DFT results

WC predicts that L11 NiCu (R-3m) has a density of states within about 0.2 eV of the Fermi energy of 0.911 states/eV per atom, a mean carrier speed at the Fermi energy of 3.349 10⁵ m/s and a maximum site-projected spin moment of 0.107 μB.
rev-vdW-DF2 gives the (100) surface of WPtPd (Imm2) (4.1 Å film) a density of states within about 0.2 eV of the Fermi energy of 0.971 states/eV per atom.
PBE gives the (0001) surface plane of Fe₃Sn (P6₃/mmc) (6.4 Å film) a density of states within about 0.2 eV of the Fermi energy of 0.616 states/eV per atom, a spin polarisation near the Fermi level of -17.15 % and a maximum site-projected spin moment of 2.326 μB.
revPBE predicts that LaSn₂ (Cmmm) has a density of states within about 0.2 eV of the Fermi energy of 0.494 states/eV per atom.
r²SCAN predicts that the (110) surface of IrCu (P4/mmm) (3.8 Å film) has a density of states within about 0.2 eV of the Fermi energy of 2.451 states/eV per atom.
PBE+D3(BJ) gives the (100) surface plane of CuBiOTe (P4/nmm) (4.0 Å film) (remark: doubtful) a density of states within about 0.2 eV of the Fermi energy of 0.112 states/eV per atom.
LDA predicts that the (11-20) surface plane of TaNbC (P3m1) (4.7 Å film) has a density of states within about 0.2 eV of the Fermi energy of 0.798 states/eV per atom.
r²SCAN predicts that Cu2GeTe3 (Imm2) has a density of states within about 0.2 eV of the Fermi energy of 0.151 states/eV per atom.
LDA predicts that a sheet of NbSSe (R3m) (2 layers) has a density of states within about 0.2 eV of the Fermi energy of 0.892 states/eV per atom.
LDA predicts that the (100) surface plane of NbW (Cmmm) (9.6 Å film) has a density of states within about 0.2 eV of the Fermi energy of 1.233 states/eV per atom.
PBEsol predicts that the (100) surface plane of HfZrC (Pmn2₁) (8.3 Å film) has a density of states within about 0.2 eV of the Fermi energy of 0.639 states/eV per atom.
PBEsol gives MoSiC₂ (R3m) a density of states within about 0.2 eV of the Fermi energy of 0.393 states/eV per atom and a mean carrier speed at the Fermi energy of 3.052 10⁵ m/s.
PBE predicts that the (100) surface plane of AuCu₂Sn (Ama2) (6.5 Å film) has a density of states within about 0.2 eV of the Fermi energy of 0.393 states/eV per atom.
PBEsol gives the (10-10) surface plane of hcp nickel (6.4 Å film) a density of states within about 0.2 eV of the Fermi energy of 1.956 states/eV per atom, a spin polarisation near the Fermi level of -83.99 % and a maximum site-projected spin moment of 0.701 μB.
WC predicts that the (110) surface plane of Au₃CuIn₂ (P4mm) (7.5 Å film) has a density of states within about 0.2 eV of the Fermi energy of 0.390 states/eV per atom.
LDA predicts that the (10-10) surface of dhcp Co (P63/mmc) (8.6 Å film) has a density of states within about 0.2 eV of the Fermi energy of 1.072 states/eV per atom, a spin polarisation near the Fermi level of -66.95 % and a maximum site-projected spin moment of 1.764 μB.